r2SCAN+D3(BJ) gives monoclinic CuAg₇S₄ (Cm) (remark: doubtful: the cell and its end members may not have kept one structure) an energy relative to the composition-weighted average of Cu₂S and Ag₂S in their C2/m forms of -9.970 meV per atom.

r2SCAN+D3(BJ) gives monoclinic Cu₇AgS₄ (Cm) (remark: doubtful: the cell and its end members may not have kept one structure) an energy relative to the composition-weighted average of Cu₂S and Ag₂S in their C2/m forms of 19.41 meV per atom.